DFT results

Task: estimate the DFT-LDA result for I substituting for Se (site 4 of 7) in Hf3Ta2S3Se7 (P3m1) (1 in 21).
Answer: density of states within about 0.4 eV of the Fermi level 0.375 states/eV per atom

Q: What does DFT (PBEsol) give for Zn substituting for Cu (next to 4 Cu, 4 Mg and 4 Pd) in Mg2Pd3Cu3 (Pmmm) (1 in 12)?
A: The density of states within about 0.4 eV of the Fermi level is 0.245 states/eV per atom.

Task: estimate the r2SCAN+rVV10 result for Bi6Te3S5 (Cm).
Answer: density of states within about 0.4 eV of the Fermi level 0.242 states/eV per atom

Q: What does r2SCAN meta-GGA give for a neutral antimony antisite on the niobium site in A15 Nb3Sb (supercell size: 32 atoms) (remark: doubtful: the average over energy may be far from the value at the Fermi level itself, and can even change the other way)?
A: The density of states within about 0.4 eV of the Fermi level is 0.574 states/eV per atom.